{"compound": "Na₄HgP₂", "space_group": "R3̄m, no. 166", "system": "uniaxially strained by +1.5% along [0001]", "method": "DFT-PBEsol", "electron effective mass [m_e]": 0.21}
{"compound": "ZrSn2SSe5", "space_group": "P3m1", "method": "r2SCAN+rVV10", "hole mass (harmonic mean over directions) [m_e]": 0.905}